Calculated properties

Task: estimate the r²SCAN+rVV10 result for CuGaGeTe4 (I-4).
Answer: largest eigenvalue of κ_lat (r2SCAN, phonon BTE, T = 300 K) 5.12 W/(m·K)

Q: What does r²SCAN+rVV10 give for a (0001)-oriented surface of Mg3Al2Se6 (R-3m)?
A: The ionization potential (IP) is 5.16 eV.

Q: What does r²SCAN+rVV10 give for CePt2B2C (I4/mmm)?
A: The theoretical electronic band gap is 0.00 eV.

Q: What does r²SCAN give for a (0001)-oriented surface of Pd6Te (R-3m)?
A: The work function Φ is 4.70 eV.

Q: What does r²SCAN give for Sc3SiSe2 (C2/c)?
A: The line resistivity at 8 nm linewidth and 300 K (square cross-section, r2SCAN with any spin-orbit coupling correction) is 45.2 μΩ cm, the τ_Drude (300 K, r2SCAN, SOC-corrected where applicable) is 17.3 fs, the phonon contribution to the electrical resistivity at 77 K (Ziman formula) is 2.22 μΩ cm, the bare plasma frequency from the r2SCAN functional, after any correction for spin-orbit effects is 3.76 eV, the r2SCAN phonon-limited temperature coefficient of resistivity α at 300 K with any correction for spin-orbit coupling is 0.387 % per K and the r2SCAN electrical resistivity anisotropy ratio (max/min, including any SOC correction) is 1.24.

Task: estimate the r²SCAN+U result for Na2CoV2O7 (P-421m) (remark: the magnetic order is undecided).
Answer: net magnetization 0.25 μB/atom

Task: estimate the vdW-DF3-opt2 result for ThMgC (P4/nmm).
Answer: net magnetization 0.00 μB/atom

Q: What does r²SCAN+rVV10 with the gap of HSE06, with independent particles give for In5As3S3 (Pmm2)?
A: The maximum principal long-wavelength index of refraction is 2.86 and the Wemple–DiDomenico oscillator energy is 3.2 eV.